First-principles data

With r²SCAN, we obtain for Al$_2$Cu (space group #140) (C16 structure, uniaxial tension along [110], all other stress components relaxed) a tensile modulus at low strain of 171 GPa.
With r²SCAN, we obtain for NNb (space group #225) (stretched along [221], otherwise unconstrained) (remark: in r2SCAN the structure is unstable, or nearly so, even before it's strained) a tensile modulus at low strain of 199 GPa.
With r²SCAN, we obtain for O$_2$Sn (space group #136) (rutile-type structure, uniaxial tension along [100], other stresses relaxed) a tensile modulus at low strain of 125 GPa.
With r²SCAN, we obtain for CTa (space group #225) (stretched along [111], otherwise unconstrained) a tensile modulus at low strain of 483 GPa.
Calculations on CoFe (space group #221) (stretched along [110], otherwise unconstrained) with GGA-PBEsol yield a tensile modulus at low strain of 273 GPa.
With r²SCAN, we obtain for CrSi$_2$ (space group #180) (C40 structure, uniaxial tension along [10$\bar{1}$0], all other stress components relaxed) a tensile modulus at low strain of 419 GPa.